Calculated properties

binary-encounter-Bethe (BEB) theory on G0W0 levels//ωB97X-D3(BJ) gives gaseous VCl3(NHMe) (name: trichloro(methylamido)vanadium) (remark: not checked against measurements) an electron-impact ionization rate coefficient (Maxwellian electrons, kT = 2 eV) of 3.8e-16 m³/s, an electron-impact ionization rate coefficient (Maxwellian electrons, kT = 3 eV) of 3.6e-15 m³/s, an electron-impact ionization rate coefficient (Maxwellian electrons, kT = 5 eV) of 2.5e-14 m³/s and an electron-impact ionization rate coefficient (Maxwellian electrons, kT = 10 eV) of 1.3e-13 m³/s.
binary-encounter-Bethe (BEB) theory on G0W0 levels//ωB97X-D3(BJ) predicts that gaseous SnH2F (name: fluorodihydridotin) (remark: not checked against measurements) has an electron-impact ionization rate coefficient (Maxwellian electrons, kT = 2 eV) of 1.8e-16 m³/s, an electron-impact ionization rate coefficient (Maxwellian electrons, kT = 3 eV) of 1.4e-15 m³/s, an electron-impact ionization rate coefficient (Maxwellian electrons, kT = 5 eV) of 8.4e-15 m³/s and an electron-impact ionization rate coefficient (Maxwellian electrons, kT = 10 eV) of 4.2e-14 m³/s.
binary-encounter-Bethe (BEB) theory on G0W0 levels//ωB97X-D3(BJ) predicts that gaseous YEtCl2 (name: dichloro(ethyl)yttrium) (remark: not checked against measurements) has an electron-impact ionization rate coefficient (Maxwellian electrons, kT = 2 eV) of 5.3e-16 m³/s, an electron-impact ionization rate coefficient (Maxwellian electrons, kT = 3 eV) of 4.3e-15 m³/s, an electron-impact ionization rate coefficient (Maxwellian electrons, kT = 5 eV) of 2.7e-14 m³/s and an electron-impact ionization rate coefficient (Maxwellian electrons, kT = 10 eV) of 1.3e-13 m³/s.
binary-encounter-Bethe (BEB) theory on G0W0 levels//ωB97X-D3(BJ) predicts that gaseous Hf(GeH3)(NMe2)3 (name: tris(dimethylamido)(germyl)hafnium) (remark: not checked against measurements) has an electron-impact ionization rate coefficient (Maxwellian electrons, kT = 2 eV) of 1.6e-15 m³/s, an electron-impact ionization rate coefficient (Maxwellian electrons, kT = 3 eV) of 1.1e-14 m³/s, an electron-impact ionization rate coefficient (Maxwellian electrons, kT = 5 eV) of 6e-14 m³/s and an electron-impact ionization rate coefficient (Maxwellian electrons, kT = 10 eV) of 2.8e-13 m³/s.
binary-encounter-Bethe (BEB) theory on G0W0 levels//ωB97X-D3(BJ) gives gaseous GeCl2(NH2)2 (name: diaminodichlorogermane) (remark: not checked against measurements) an electron-impact ionization rate coefficient (Maxwellian electrons, kT = 2 eV) of 2.9e-16 m³/s, an electron-impact ionization rate coefficient (Maxwellian electrons, kT = 3 eV) of 2.8e-15 m³/s, an electron-impact ionization rate coefficient (Maxwellian electrons, kT = 5 eV) of 2e-14 m³/s and an electron-impact ionization rate coefficient (Maxwellian electrons, kT = 10 eV) of 1.1e-13 m³/s.
binary-encounter-Bethe (BEB) theory on G0W0 levels//ωB97X-D3(BJ) gives gaseous SnCl3(hfac) (name: trichloro(hexafluoroacetylacetonato)tin) (remark: not checked against measurements) an electron-impact ionization rate coefficient (Maxwellian electrons, kT = 2 eV) of 3.1e-16 m³/s, an electron-impact ionization rate coefficient (Maxwellian electrons, kT = 3 eV) of 3.3e-15 m³/s, an electron-impact ionization rate coefficient (Maxwellian electrons, kT = 5 eV) of 2.7e-14 m³/s and an electron-impact ionization rate coefficient (Maxwellian electrons, kT = 10 eV) of 1.7e-13 m³/s.
binary-encounter-Bethe (BEB) theory on G0W0 levels//ωB97X-D3(BJ) gives gaseous GaCl2(OH2) (name: aquadichlorogallium) (remark: not checked against measurements) an electron-impact ionization rate coefficient (Maxwellian electrons, kT = 2 eV) of 3.7e-16 m³/s, an electron-impact ionization rate coefficient (Maxwellian electrons, kT = 3 eV) of 2.9e-15 m³/s, an electron-impact ionization rate coefficient (Maxwellian electrons, kT = 5 eV) of 1.8e-14 m³/s and an electron-impact ionization rate coefficient (Maxwellian electrons, kT = 10 eV) of 9.1e-14 m³/s.
binary-encounter-Bethe (BEB) theory on G0W0 levels//ωB97X-D3(BJ) predicts that gaseous AlCl(OH2) (name: aquachloroaluminium) (remark: not checked against measurements) has an electron-impact ionization rate coefficient (Maxwellian electrons, kT = 2 eV) of 6.6e-16 m³/s, an electron-impact ionization rate coefficient (Maxwellian electrons, kT = 3 eV) of 4e-15 m³/s, an electron-impact ionization rate coefficient (Maxwellian electrons, kT = 5 eV) of 2e-14 m³/s and an electron-impact ionization rate coefficient (Maxwellian electrons, kT = 10 eV) of 8.6e-14 m³/s.